| Formula | Symmetry | Functional | Density [g/cm³] | experiment |
|---|---|---|---|---|
| manganese(II) oxide (MnO) | #31 | PBE+U | 4.05 | MnO (Fm-3m): density 5.39 g/cm³ (single crystal, 298 K) |